Computed values

| compound | space group | case | functional | remark | result | experiment |
|---|---|---|---|---|---|---|
| Sc2GaN3 | Pmmn, No. 59 | - | GGA-PBEsol | - | density 5.253 g/cm3; avg. NN distance r_NN 2.163 Å; lattice parameter along the a axis 3.109 Å; unit cell dimension b 4.453 Å; c lattice constant 9.210 Å; average distance from the Ga site to its 6 nearest neighbors 2.160 Å | - |
| Co2Pt2Al | C2/m | - | GGA-PBEsol | - | heat of formation -0.4 eV atom⁻¹ | - |
| LaYBi2 | R-3m, No. 166 | - | HSE12 | without LO-TO splitting | top zone-centre optical mode 163 cm-1 | - |
| Zn4SSeTe2 | Cm | +1.5% uniaxial strain along [010] | r²SCAN | - | E_strained − E_unstrained 1.279 meV atom⁻¹; uniaxial stress σ (positive in tension) 1.091 GPa | - |
| D019 Mn3Ge | - | +2.4% (0001) biaxial strain, out-of-plane dimension fixed | r2SCAN+rVV10 | - | theoretical energy band gap 0.0 eV | unstrained Mn3Ge (phase not stated): band gap = 0 eV (a metal, no gap) |
| CaPb4S5 | I4/m | - | HISS | - | theoretical energy band gap 1.8 eV | - |
| TiMoSSe3 | P3m1, No. 156 | - | vdW-DF-cx | - | mean density of states in a window of roughly ±0.2 eV centred on E_F 0.322 states/eV per atom | - |
| magnesium hexafluorogermanate | Fm-3m, No. 225 | - | SOGGA | - | theoretical min. direct gap 5.615 eV | - |
| hexagonal Sb2Te | P-3m1 | +0.75% biaxial strain in the (10-10) plane | HSE06+D3(BJ) | - | mean density of states in a window of roughly ±0.2 eV centred on E_F 0.069 states/eV per atom; E_strained − E_unstrained 0.702 meV atom⁻¹; average of the two in-plane principal stresses (tension taken as positive) 0.502 GPa | - |
| delafossite copper(I) aluminate | R-3m, No. 166 | biaxially strained by +2% in the (10-10) plane | LDA | - | theoretical energy band gap 1.9 eV | - |
| ordered Fr3SeI0.5Br0.5 | P-6m2, No. 187 | - | AM05 | - | average electron effective mass 0.30 m0 | - |
| KSrBiBr6 | P312 | - | r²SCAN | - | average volume per atom 39 A^3/atom | - |